Relaxed structures from a DFT study of a Ge dangling bond (backed by three Ge) near the interface of HfO2 on Ge(001)

They can include metastable forms and reference structures, such as a clean host or a free molecule. Learned potentials proposed many of the starting structures, and made any amorphous part.

A reaction's end (FGe88H4Hf37O86, net moment 1 μB), relaxed in r2SCAN:
216
Lattice="11.3521 0 0 0 11.3521 0 -0.0988 -0.4446 27.7928" pbc="T T T"
Ge 0.351 2.411 0.467
Ge 8.161 5.497 0.531
Ge 5.868 7.925 0.485
Ge 11.115 8.745 0.467
Ge 2.66 0.024 0.629
Ge 5.124 3.204 0.638
Ge 3.304 4.968 0.584
Ge 8.804 11.269 0.673
Ge 9.828 7.005 1.685
Ge 7.089 9.768 1.704
Ge 4.214 1.357 1.935
Ge 1.464 4.078 1.905
Ge 4.195 6.862 1.911
Ge 6.936 4.067 2.037
Ge 1.315 9.87 1.995
Ge 10.092 1.38 2.07
Ge 11.305 5.588 3.151
Ge 8.491 8.402 3.247
Ge 5.681 11.207 3.199
Ge 2.791 8.38 3.272
Ge 2.785 2.674 3.431
Ge 8.5 2.725 3.362
Ge 5.637 5.583 3.447
Ge 0.019 11.249 3.52
Ge 7.083 1.238 4.71
Ge 9.926 4.213 4.708
Ge 1.367 6.951 4.674
Ge 4.251 9.823 4.681
Ge 4.214 4.123 4.8
Ge 7.088 7.036 4.765
Ge 9.874 9.788 4.768
Ge 1.428 1.316 4.905
Ge 5.68 2.693 6.142
Ge 2.788 5.57 6.147
Ge -0.02 8.372 6.134
Ge 11.323 2.789 6.195
Ge 8.518 5.617 6.163
Ge 5.658 8.444 6.165
Ge 2.882 11.221 6.209
Ge 8.48 11.223 6.177
Ge 7.091 4.152 7.543
Ge 4.297 1.31 7.624
Ge 9.893 1.331 7.573
Ge 1.41 4.191 7.621
Ge 4.211 7.002 7.553
Ge 9.936 7.005 7.619
Ge 1.404 9.794 7.56
Ge 7.083 9.834 7.623
Ge 5.65 5.577 8.946
Ge -0.013 -0.107 8.953
Ge 2.861 2.761 9.006
Ge 8.51 2.777 8.998
Ge 0.004 5.606 9.041
Ge 2.798 8.393 9.004
Ge 8.536 8.447 9.043
Ge 5.711 -0.092 9.055
Ge 1.401 1.319 10.349
Ge 7.135 1.361 10.45
Ge 4.263 4.206 10.449
Ge 9.957 4.169 10.432
Ge 7.083 6.979 10.37
Ge 4.23 9.819 10.383
Ge 1.376 7.041 10.497
Ge 9.964 9.886 10.49
Ge 2.805 -0.092 11.75
Ge 0.017 2.7 11.819
Ge 5.717 2.781 11.848
Ge 8.537 5.62 11.806
Ge 5.659 8.396 11.767
Ge 8.623 0.042 11.913
Ge 2.77 5.577 11.876
Ge 0.004 8.485 11.985
Ge 4.173 1.368 13.13
Ge 7.078 9.927 13.084
Ge 7.351 4.021 13.249
Ge 4.231 6.988 13.235
Ge 1.327 4.155 13.281
Ge 9.92 7.001 13.347
Ge 1.483 9.955 13.36
Ge 10.077 1.397 13.475
Ge 5.943 5.624 14.307
Ge 5.517 -0.148 14.416
Ge 8.219 8.37 14.542
Ge 2.703 2.605 14.637
Ge 3.186 8.758 14.626
Ge 11.046 5.315 14.713
O 6.79 7.229 14.712
Ge 9.296 3.367 14.767
Ge 0.359 0.197 14.931
F 1.076 6.638 15.233
O 4.378 10.047 15.225
H 3.063 5.598 15.443
H 6.29 0.524 15.567
O 1.621 1.42 15.596
O 3.794 3.299 15.78
O 5.896 5.224 16.048
O 2.614 8.548 16.266
O 8.04 8.815 16.271
O 3.161 5.803 16.374
O 10.908 10.973 16.363
O 8.886 2.97 16.485
O 8.462 5.932 16.683
Hf 6.579 7.129 16.852
O 11.188 8.069 17.116
O 4.994 8.131 17.166
O 4.245 0.631 17.34
O 7.988 0.529 17.429
Hf 1.678 7.021 17.352
O 5.8 3.059 17.508
Hf 7.537 4.201 17.463
Hf 4.006 9.85 17.511
Hf 4.099 4.357 17.556
O 2.031 10.63 17.585
O 0.18 5.676 17.759
Hf 2.299 1.254 17.901
O 2.258 3.321 17.91
Hf 6.14 1.126 17.971
Hf 0.161 9.856 18.079
Hf 8.096 9.888 18.142
Hf 9.768 6.843 18.197
O 6.053 10.324 18.187
Hf 9.66 1.649 18.392
O 5.792 5.66 18.383
O 7.623 7.723 18.523
O 0.409 1.266 18.619
O 2.765 5.695 18.752
O 9.772 11.009 18.801
O 10.432 3.546 18.927
O 1.722 8.336 18.902
O 8.003 2.711 19.003
O 8.27 5.253 18.986
O 9.794 8.754 19.047
Hf 0.922 4.303 19.113
O 3.908 9.875 19.536
O 4.202 3.752 19.783
O 5.684 0.985 19.875
O 2.798 1.113 19.86
Hf 6.761 6.457 19.95
O 10.208 6.237 20.06
O 7.7 10.236 20.132
O 0.514 10.33 20.077
Hf 9.086 4.057 20.462
O 5.951 8.191 20.519
Hf 5.678 10.259 20.582
O 10.051 1.53 20.671
O 1.197 2.967 20.694
Hf 3.355 5.477 20.739
Hf 2.349 9.127 20.712
Hf 0.846 0.948 20.871
Hf 4.377 2.109 20.913
O 1.256 5.477 20.851
Hf 9.598 10.179 20.852
O 7.833 5.454 21.342
O 3.311 7.388 21.257
O 5.323 5.784 21.433
O 10.457 4.414 21.886
Hf 10.876 6.673 21.899
O 9.42 8.451 21.873
O 0.816 8.296 22.008
O 4.131 9.572 22.005
O 1.931 10.843 22.039
O 8.089 3.053 22.051
O 10.786 -0.303 22.323
O 5.362 0.338 22.254
O 8.284 0.081 22.416
O 3.013 4.412 22.44
Hf 5.099 7.765 22.388
O 3.135 1.759 22.451
O 5.296 3.124 22.529
Hf 0.961 3.977 22.487
Hf 9.468 1.657 22.691
Hf 6.736 4.501 22.756
O 6.678 9.204 22.779
O 0.298 1.984 23.008
Hf 3.575 -0.126 23.314
O 6.707 6.701 23.347
O 0.761 5.842 23.444
O 9.515 6.433 23.42
Hf 0.596 9.759 23.41
Hf 8.33 8.17 23.67
Hf 6.723 -0.249 23.78
Hf 3.711 3.233 23.934
O 2.464 9.698 24.205
O 4.545 7.48 24.313
O 9.615 3.404 24.44
O 10.332 8.951 24.416
O 1.676 3.657 24.524
O 9.695 0.949 24.674
O 7.097 1.536 24.743
O 7.334 4.606 24.676
O 4.938 10.49 24.673
O 2.856 1.374 24.843
O 4.791 4.711 24.755
O 8.023 9.908 24.887
Hf 0.853 1.687 25
O 0.414 -0.306 25.1
Hf 9.291 5.368 25.087
Hf 6.026 6.281 25.264
Hf 1.409 5.711 25.386
O 8.052 7.025 25.474
Hf 3.623 8.826 25.593
Hf 9.81 10.504 25.6
Hf 8.583 2.301 25.759
O 2.164 7.476 25.794
O 10.976 5.703 26.117
O 11.024 2.31 26.622
O 5.218 7.787 26.642
O 2.574 4.782 26.792
O 8.623 4.096 26.945
O 8.618 0.477 26.992
H 5.518 2.358 27.028
H 0.37 7.939 26.963
O 3.325 9.939 27.234
O 1.475 0.794 27.64
O 6.678 6.013 27.602
O 9.912 9.673 27.598

A reaction's end (FGe88H4Hf37O86, net moment 1 μB), relaxed in r2SCAN under constraints:
216
Lattice="11.3521 0 0 0 11.3521 0 -0.0988 -0.4446 27.7928" pbc="T T T"
Ge 0.349 2.417 0.477
Ge 8.16 5.497 0.526
Ge 5.862 7.924 0.482
Ge 11.132 8.735 0.477
Ge 2.652 0.02 0.634
Ge 5.113 3.215 0.628
Ge 3.276 4.982 0.58
Ge 8.819 11.25 0.681
Ge 9.838 6.995 1.689
Ge 7.094 9.76 1.708
Ge 4.217 1.358 1.929
Ge 1.468 4.072 1.927
Ge 4.196 6.862 1.918
Ge 6.935 4.065 2.033
Ge 1.317 9.87 2.014
Ge 10.096 1.375 2.078
Ge 11.311 5.585 3.167
Ge 5.688 11.211 3.199
Ge 2.799 8.381 3.284
Ge 8.5 8.395 3.253
Ge 2.798 2.668 3.442
Ge 8.503 2.724 3.364
Ge 5.644 5.58 3.45
Ge 0.024 11.253 3.536
Ge 7.093 1.238 4.715
Ge 9.933 4.207 4.72
Ge 1.379 6.95 4.688
Ge 4.262 9.827 4.69
Ge 4.228 4.121 4.811
Ge 7.1 7.029 4.772
Ge 9.882 9.785 4.78
Ge 1.441 1.314 4.919
Ge -0.002 8.375 6.147
Ge 5.699 2.693 6.153
Ge -0.015 2.787 6.21
Ge 2.803 5.569 6.16
Ge 8.532 5.614 6.179
Ge 5.671 8.443 6.168
Ge 2.894 11.221 6.226
Ge 8.486 11.221 6.187
Ge 4.319 1.309 7.634
Ge 9.91 1.322 7.584
Ge 7.106 4.149 7.564
Ge 1.428 4.19 7.636
Ge 4.227 7.01 7.563
Ge 9.957 7.006 7.628
Ge 1.424 9.791 7.584
Ge 7.09 9.831 7.635
Ge -0.003 -0.117 8.976
Ge 2.886 2.758 9.016
Ge 8.534 2.768 9.011
Ge 5.664 5.589 8.959
Ge 2.832 8.401 9.034
Ge 8.551 8.444 9.047
Ge 5.709 -0.108 9.077
Ge 0.036 5.621 9.058
Ge 1.444 1.297 10.353
Ge 7.153 1.338 10.446
Ge 9.987 4.174 10.429
Ge 7.1 6.991 10.383
Ge 4.266 4.231 10.459
Ge 1.415 7.053 10.529
Ge 4.246 9.817 10.454
Ge 9.976 9.859 10.511
Ge 2.789 -0.109 11.827
Ge 0.096 2.731 11.785
Ge 5.713 2.768 11.801
Ge 8.574 5.637 11.798
Ge 5.709 8.399 11.828
Ge 8.611 -0.007 11.923
Ge 2.81 5.614 11.936
Ge 0.033 8.479 12.024
Ge 4.192 1.395 13.12
Ge 7.315 4.038 13.165
Ge 7.111 9.904 13.203
Ge 10.147 1.363 13.345
Ge 1.361 4.177 13.324
Ge 4.277 7.024 13.315
Ge 9.974 6.976 13.377
Ge 1.457 9.93 13.475
Ge 5.503 -0.112 14.427
Ge 5.993 5.617 14.354
Ge 9.243 3.259 14.549
Ge 8.317 8.326 14.624
Ge 2.748 2.637 14.658
Ge 10.897 5.126 14.68
Ge 3.163 8.735 14.729
O 6.947 7.13 14.781
Ge 0.353 0.287 14.972
F 1.422 7.006 15.135
O 4.226 10.217 15.175
H 3.092 5.635 15.479
H 6.244 0.582 15.577
O 1.628 1.483 15.587
O 3.802 3.303 15.845
O 6.017 5.138 16.082
O 8.94 2.809 16.282
O 3.241 5.843 16.403
O 2.837 8.583 16.444
O 8.31 8.634 16.384
O 10.821 -0.04 16.466
O 8.553 5.824 16.816
Hf 6.605 7.058 16.931
O 5.338 8.449 16.857
O 11.246 8.211 17.035
O 7.97 0.314 17.203
Hf 7.613 4.036 17.315
Hf 1.698 7.08 17.297
O 4.311 0.697 17.418
Hf 4.11 9.96 17.501
O 2.045 10.692 17.536
O 5.814 3.078 17.563
Hf 4.085 4.379 17.626
O 0.176 5.733 17.61
Hf 2.347 1.303 17.943
O 2.176 3.358 17.932
Hf 6.291 1.151 18.047
Hf 9.771 1.526 17.982
Hf 9.842 6.965 18.049
Hf 0.199 9.958 18.128
Hf 8.095 9.848 18.172
O 6.073 10.369 18.347
O 5.497 5.927 18.39
O 7.677 7.604 18.59
O 0.425 1.202 18.651
O 8.049 2.348 18.744
O 10.348 3.475 18.748
O 9.705 -0.286 18.846
O 2.661 5.708 18.758
O 1.629 8.365 18.916
O 9.839 8.797 19.04
Hf 0.798 4.378 19.077
O 7.78 4.817 19.072
O 3.886 9.833 19.508
O 4.187 3.777 19.78
O 5.716 1.02 19.932
O 2.804 1.138 19.886
O 10.118 6.136 19.856
Hf 6.7 6.385 19.973
O 0.485 10.364 20.109
O 7.706 10.195 20.172
Hf 9.034 3.866 20.392
O 5.949 8.178 20.534
O 1.165 3.027 20.648
Hf 5.675 10.257 20.58
Hf 3.288 5.491 20.725
Hf 2.317 9.128 20.709
O 10.092 1.668 20.802
O 1.176 5.533 20.836
Hf 0.812 1.004 20.895
Hf 4.381 2.131 20.931
Hf 9.589 10.176 20.881
O 7.888 5.442 21.344
O 3.282 7.391 21.261
O 5.285 5.762 21.447
O 10.396 4.431 21.778
Hf 10.765 6.638 21.788
O 9.378 8.412 21.834
O 8.018 2.997 22.004
O 0.746 8.276 21.969
O 4.116 9.583 21.988
O 1.906 10.843 22.042
O 5.346 0.347 22.283
O 10.763 -0.311 22.353
O 8.276 0.057 22.434
O 3.112 1.766 22.444
O 2.946 4.427 22.425
Hf 5.075 7.769 22.377
O 5.259 3.161 22.548
Hf 0.896 4.002 22.47
Hf 9.435 1.653 22.722
Hf 6.742 4.516 22.72
O 6.654 9.204 22.8
O 0.295 2.002 23.012
Hf 3.554 -0.122 23.306
O 6.676 6.698 23.333
O 0.656 5.838 23.415
O 9.477 6.426 23.392
Hf 0.585 9.725 23.396
Hf 8.305 8.165 23.665
Hf 6.701 -0.26 23.794
Hf 3.656 3.254 23.932
O 2.459 9.675 24.178
O 4.523 7.479 24.309
O 9.573 3.401 24.41
O 10.309 8.936 24.4
O 1.63 3.676 24.521
O 9.758 0.954 24.714
O 7.146 1.517 24.747
O 7.285 4.616 24.653
O 4.91 10.49 24.686
O 2.824 1.388 24.835
O 4.707 4.714 24.822
O 8.017 9.906 24.899
Hf 0.816 1.669 24.994
O 0.428 -0.341 25.109
Hf 9.25 5.374 25.06
Hf 5.983 6.269 25.249
Hf 1.35 5.715 25.358
O 8.023 7.025 25.459
Hf 3.599 8.821 25.584
Hf 9.815 10.481 25.6
Hf 8.612 2.285 25.782
O 2.124 7.477 25.754
O 10.922 5.723 26.102
O 11.012 2.324 26.638
O 5.19 7.774 26.646
O 2.474 4.817 26.827
O 8.6 4.096 26.932
O 8.627 0.46 27.007
H 5.516 2.359 27.025
H 0.415 7.932 26.986
O 3.295 9.924 27.236
O 6.68 6.018 27.61
O 9.924 9.653 27.603
O 1.462 0.791 27.654

A reaction's end (FGe88H4Hf37O86, net moment 1 μB), relaxed in r2SCAN:
216
Lattice="11.3521 0 0 0 11.3521 0 -0.0988 -0.4446 27.7928" pbc="T T T"
Ge 0.331 2.414 0.481
Ge 8.15 5.492 0.528
Ge 5.85 7.916 0.479
Ge 11.112 8.735 0.477
Ge 2.638 0.026 0.616
Ge 5.112 3.211 0.63
Ge 3.281 4.975 0.577
Ge 8.793 11.254 0.685
Ge 9.823 6.996 1.688
Ge 7.078 9.757 1.709
Ge 4.206 1.356 1.921
Ge 1.459 4.077 1.915
Ge 4.187 6.857 1.919
Ge 6.928 4.063 2.036
Ge 1.307 9.875 2
Ge 10.083 1.37 2.079
Ge 11.304 5.59 3.159
Ge 5.676 11.213 3.197
Ge 2.788 8.386 3.274
Ge 8.49 8.396 3.252
Ge 2.789 2.672 3.433
Ge 8.496 2.725 3.364
Ge 5.639 5.58 3.45
Ge 0.017 11.251 3.533
Ge 7.083 1.241 4.714
Ge 9.927 4.213 4.711
Ge 1.368 6.957 4.682
Ge 4.25 9.828 4.68
Ge 4.22 4.121 4.808
Ge 7.094 7.03 4.771
Ge 9.875 9.786 4.778
Ge 1.435 1.317 4.912
Ge 5.692 2.699 6.156
Ge -0.021 2.796 6.197
Ge 2.8 5.579 6.151
Ge 8.531 5.617 6.175
Ge -0.011 8.379 6.15
Ge 5.662 8.449 6.156
Ge 2.889 11.223 6.218
Ge 8.479 11.224 6.185
Ge 4.319 1.301 7.631
Ge 9.905 1.334 7.57
Ge 1.428 4.194 7.619
Ge 7.103 4.162 7.566
Ge 4.225 7.02 7.557
Ge 9.95 7.005 7.634
Ge 1.42 9.797 7.582
Ge 7.08 9.826 7.626
Ge -0.006 -0.098 8.96
Ge 2.884 2.761 8.995
Ge 8.526 2.771 9.004
Ge 0.048 5.623 9.049
Ge 5.669 5.616 8.961
Ge 2.834 8.408 9.032
Ge 8.53 8.443 9.047
Ge 5.713 -0.114 9.076
Ge 1.437 1.319 10.341
Ge 7.149 1.339 10.446
Ge 4.277 4.228 10.426
Ge 9.988 4.182 10.406
Ge 7.078 7.019 10.429
Ge 1.416 7.065 10.525
Ge 4.237 9.829 10.464
Ge 9.951 9.886 10.475
Ge 2.795 -0.068 11.811
Ge 0.077 2.728 11.776
Ge 5.713 2.777 11.792
Ge 8.576 5.626 11.79
Ge 8.622 0.01 11.931
Ge 2.799 5.568 11.904
Ge 5.702 8.466 11.899
Ge 0.01 8.527 11.963
Ge 4.197 1.414 13.127
Ge 7.46 3.901 13.143
Ge 1.351 4.167 13.29
Ge 4.38 6.856 13.259
Ge 9.975 7.013 13.312
Ge 7.095 10.002 13.267
Ge 10.183 1.345 13.375
Ge 1.471 9.936 13.399
H 2.477 8.932 13.938
Ge 6.142 5.489 14.27
Ge 5.529 0.021 14.537
Ge 2.73 2.652 14.646
Ge 9.4 3.296 14.614
Ge 8.306 8.345 14.575
Ge 11.075 5.322 14.703
O 7.007 7.064 14.727
Ge 0.392 0.233 14.984
F 1.09 6.597 15.327
O 4.389 10.342 15.345
H 6.31 0.927 15.527
Ge 3.837 7.495 15.542
O 1.635 1.47 15.6
O 3.759 3.367 15.831
O 6.081 5.101 16.036
O 8.969 2.804 16.318
O 3.343 6.029 16.442
O 2.664 8.526 16.372
O 8.211 8.612 16.362
O 10.824 -0.09 16.468
O 5.146 8.15 16.593
O 8.539 5.802 16.836
Hf 6.742 6.961 16.885
O 11.185 8.16 17.095
O 7.956 0.304 17.205
Hf 7.594 3.975 17.349
Hf 3.989 9.988 17.329
O 4.23 0.725 17.443
Hf 1.622 7.023 17.442
O 1.998 10.667 17.526
O 5.78 3.062 17.556
Hf 4.056 4.413 17.578
O 0.111 5.701 17.757
Hf 2.292 1.297 17.945
O 2.154 3.346 17.911
Hf 6.223 1.108 17.975
Hf 9.732 1.521 17.998
Hf 9.797 6.939 18.138
Hf 0.138 9.932 18.141
Hf 8.065 9.844 18.151
O 5.998 10.248 18.154
O 5.541 5.882 18.342
O 7.637 7.59 18.586
O 0.381 1.225 18.661
O 7.992 2.323 18.746
O 10.296 3.458 18.8
O 2.617 5.652 18.782
O 9.677 -0.292 18.857
O 1.552 8.33 18.969
Hf 0.779 4.276 19.113
O 7.805 4.817 19.078
O 9.778 8.803 19.05
O 3.835 9.784 19.434
O 4.16 3.757 19.778
O 5.652 0.94 19.854
O 2.759 1.108 19.891
O 10.014 6.191 19.957
Hf 6.663 6.341 19.976
O 7.616 10.199 20.116
O 0.467 10.361 20.105
Hf 8.985 3.833 20.446
O 5.92 8.141 20.525
Hf 5.573 10.207 20.497
O 1.147 2.989 20.691
Hf 2.303 9.123 20.714
O 10.051 1.643 20.828
O 1.125 5.497 20.846
Hf 3.247 5.453 20.751
Hf 0.776 0.968 20.922
Hf 4.356 2.086 20.897
Hf 9.5 10.196 20.899
O 3.249 7.365 21.257
O 7.807 5.371 21.367
O 5.241 5.742 21.45
O 10.359 4.401 21.799
Hf 10.754 6.641 21.817
O 9.348 8.431 21.851
O 7.979 2.953 22.049
O 0.732 8.26 21.982
O 4.093 9.559 21.955
O 1.882 10.822 22.049
O 5.317 0.315 22.234
O 10.742 -0.33 22.355
O 8.264 0.007 22.397
O 3.092 1.745 22.428
O 2.9 4.408 22.447
Hf 5.051 7.739 22.38
O 5.22 3.113 22.521
Hf 0.85 3.977 22.503
Hf 9.406 1.624 22.75
Hf 6.681 4.472 22.767
O 6.628 9.156 22.82
O 0.269 1.972 23.03
Hf 3.533 -0.136 23.299
O 6.649 6.662 23.342
O 0.631 5.814 23.444
O 9.449 6.412 23.392
Hf 0.559 9.706 23.405
Hf 8.281 8.149 23.674
Hf 6.674 -0.29 23.755
Hf 3.628 3.216 23.917
O 2.447 9.651 24.165
O 4.497 7.456 24.309
O 9.585 3.387 24.422
O 10.288 8.913 24.413
O 1.607 3.644 24.541
O 9.761 0.938 24.73
O 7.178 1.495 24.679
O 7.295 4.584 24.685
O 4.743 4.681 24.738
O 4.897 10.484 24.664
O 2.805 1.354 24.819
O 7.998 9.904 24.887
Hf 0.789 1.638 25.014
O 0.413 -0.375 25.124
Hf 9.245 5.359 25.067
Hf 5.974 6.251 25.256
Hf 1.337 5.694 25.377
O 8.006 7.009 25.463
Hf 3.574 8.799 25.583
Hf 9.791 10.461 25.609
Hf 8.597 2.279 25.781
O 2.1 7.464 25.764
O 10.913 5.7 26.127
O 10.98 2.313 26.643
O 5.174 7.762 26.641
O 2.525 4.808 26.8
O 8.596 4.082 26.941
O 8.592 0.456 27.002
H 5.514 2.368 27.022
H 0.378 7.935 26.977
O 3.278 9.93 27.215
O 1.455 0.805 27.632
O 6.663 6.005 27.604
O 9.897 9.653 27.607

A reaction's end (FGe88H4Hf37O86, net moment 1 μB), relaxed in HSE06:
216
Lattice="11.3521 0 0 0 11.3521 0 -0.0988 -0.4446 27.7928" pbc="T T T"
Ge 0.374 2.408 0.484
Ge 8.193 5.505 0.535
Ge 5.894 7.931 0.487
Ge 11.124 8.754 0.485
Ge 2.684 0.018 0.62
Ge 3.327 4.985 0.634
Ge 5.133 3.217 0.674
Ge 8.817 11.276 0.67
Ge 9.84 7.01 1.703
Ge 7.102 9.778 1.714
Ge 4.219 1.357 1.948
Ge 1.471 4.082 1.925
Ge 4.226 6.879 1.937
Ge 6.955 4.091 2.048
Ge 1.33 9.885 2.002
Ge 10.103 1.381 2.079
Ge 11.31 5.595 3.169
Ge 5.691 11.214 3.211
Ge 2.801 8.393 3.279
Ge 8.497 8.41 3.259
Ge 2.791 2.675 3.446
Ge 8.51 2.738 3.363
Ge 5.654 5.593 3.467
Ge 0.028 11.255 3.53
Ge 7.087 1.26 4.71
Ge 9.922 4.223 4.722
Ge 1.371 6.968 4.68
Ge 4.249 9.836 4.692
Ge 4.218 4.136 4.809
Ge 7.092 7.052 4.781
Ge 9.877 9.8 4.776
Ge 1.424 1.324 4.919
Ge 2.784 5.586 6.15
Ge -0.022 8.383 6.144
Ge 5.678 2.703 6.151
Ge 11.312 2.795 6.203
Ge 8.51 5.625 6.179
Ge 5.649 8.454 6.173
Ge 2.874 11.226 6.223
Ge 8.481 11.249 6.173
Ge 4.279 1.327 7.626
Ge 9.886 1.342 7.593
Ge 1.394 4.207 7.612
Ge 7.077 4.163 7.563
Ge 4.195 7.021 7.565
Ge 9.927 7.018 7.623
Ge 1.391 9.804 7.581
Ge 7.071 9.869 7.602
Ge -0.026 -0.097 8.982
Ge 5.685 -0.084 9.045
Ge 2.826 2.775 8.997
Ge 8.502 2.792 9.017
Ge -0.012 5.608 9.042
Ge 5.618 5.586 8.96
Ge 2.781 8.403 9.031
Ge 8.517 8.485 9.009
Ge 7.049 7.045 10.32
Ge 1.381 1.353 10.374
Ge 7.104 1.364 10.433
Ge 4.208 9.852 10.399
Ge 4.194 4.219 10.454
Ge 9.949 4.187 10.458
Ge 1.349 7.028 10.509
Ge 9.937 9.877 10.496
Ge 8.522 5.722 11.733
Ge 2.791 -0.05 11.774
Ge 5.66 2.787 11.802
Ge 5.609 8.392 11.764
Ge 8.571 0.029 11.89
Ge 0.005 2.722 11.879
Ge 2.709 5.57 11.933
Ge -0.011 8.47 11.99
Ge 7.241 4.154 13.062
Ge 7.038 9.911 13.072
Ge 4.181 1.397 13.184
Ge 4.172 7.006 13.254
Ge 1.443 9.971 13.335
Ge 10.002 1.362 13.444
Ge 1.292 4.169 13.431
Ge 9.907 6.991 13.386
Ge 5.87 5.664 14.324
Ge 5.502 -0.173 14.441
Ge 8.185 8.361 14.534
Ge 8.983 3.29 14.555
Ge 3.146 8.778 14.623
Ge 2.638 2.529 14.73
Ge 10.735 5.089 14.733
O 6.76 7.228 14.723
Ge 0.248 0.128 14.912
O 4.351 10.03 15.234
O 1.572 1.256 15.507
H 6.317 0.472 15.571
O 8.099 3.085 16.037
O 5.767 5.253 16.052
O 2.55 8.463 16.219
O 3.398 2.876 16.266
O 8.026 8.794 16.258
O 10.946 10.686 16.292
O 2.97 5.643 16.369
F 10.507 2.113 16.497
O 8.412 5.933 16.683
Hf 6.574 7.149 16.869
O 11.286 7.95 17.057
H 1.457 3.755 17.216
O 4.963 8.114 17.199
O 8.049 0.481 17.378
O 4.323 0.58 17.381
Hf 1.776 6.916 17.394
Hf 7.387 4.222 17.483
O 5.666 3.079 17.581
Hf 3.988 4.472 17.585
O 0.206 5.577 17.634
Hf 4.032 9.852 17.566
O 2.095 10.683 17.557
Hf 2.389 1.302 17.773
Hf 6.232 1.166 17.971
O 1.85 3.45 18.044
Hf 0.249 9.767 18.049
Hf 9.809 6.816 18.084
Hf 8.149 9.885 18.121
O 6.105 10.322 18.227
Hf 9.792 1.587 18.262
O 5.826 5.66 18.395
O 7.646 7.697 18.526
O 0.505 1.153 18.679
O 7.964 2.627 18.843
O 9.845 10.974 18.782
O 2.697 5.712 18.894
O 1.834 8.367 18.864
O 9.836 8.716 18.921
O 10.363 3.483 18.958
O 8.347 5.212 19.025
Hf 0.575 4.594 19.439
O 3.955 9.906 19.577
O 2.845 1.199 19.767
O 4.146 3.774 19.781
O 5.748 0.993 19.877
O 10.573 6.299 19.887
Hf 6.822 6.426 19.969
O 0.527 10.239 20.08
O 7.785 10.221 20.118
Hf 8.954 3.8 20.455
O 6.028 8.171 20.543
Hf 5.763 10.254 20.574
Hf 0.911 0.989 20.735
O 10.071 1.561 20.694
O 1.225 3.039 20.734
Hf 2.398 9.112 20.72
Hf 3.37 5.446 20.826
Hf 9.69 10.151 20.807
Hf 4.403 2.11 20.86
O 1.308 5.591 21.117
O 7.828 5.31 21.34
O 3.367 7.385 21.269
O 5.346 5.773 21.444
O 10.499 4.421 21.626
O 9.475 8.403 21.802
Hf 10.909 6.69 21.889
O 4.185 9.56 22.009
O 1.977 10.849 21.986
O 8.094 2.947 22.139
O 0.867 8.28 22.064
O 10.828 -0.288 22.291
O 5.432 0.31 22.254
O 8.335 0.002 22.445
O 3.204 1.738 22.427
Hf 5.145 7.757 22.39
O 5.309 3.122 22.478
O 2.983 4.386 22.52
Hf 0.937 3.968 22.576
Hf 9.527 1.556 22.699
Hf 6.74 4.473 22.821
O 6.725 9.184 22.799
O 0.321 2 23.086
Hf 3.627 -0.145 23.274
O 6.75 6.674 23.34
O 9.5 6.421 23.366
Hf 0.637 9.796 23.396
O 0.595 5.759 23.567
Hf 8.375 8.176 23.65
Hf 6.759 -0.261 23.802
Hf 3.758 3.195 23.922
O 2.5 9.716 24.193
O 4.605 7.477 24.326
O 10.348 8.98 24.367
O 9.7 3.433 24.459
O 1.729 3.651 24.599
O 9.718 0.946 24.703
O 7.43 4.604 24.721
O 4.929 4.68 24.652
O 4.967 10.48 24.67
O 2.91 1.369 24.823
O 7.13 1.535 24.758
O 8.045 9.891 24.916
Hf 0.911 1.679 25.038
O 0.437 -0.313 25.11
Hf 9.375 5.387 25.067
Hf 6.096 6.287 25.264
O 8.101 7.04 25.448
Hf 1.412 5.701 25.456
Hf 3.655 8.825 25.577
Hf 9.826 10.5 25.606
Hf 8.62 2.334 25.745
O 2.183 7.475 25.75
O 10.991 5.73 26.217
O 11.06 2.308 26.646
O 5.242 7.779 26.65
O 2.642 4.839 26.836
O 8.639 0.482 26.999
O 8.669 4.094 26.976
H 0.394 7.949 26.99
H 5.507 2.381 27.055
O 3.341 9.925 27.233
O 6.73 6.04 27.611
O 9.921 9.671 27.611
O 1.509 0.806 27.656
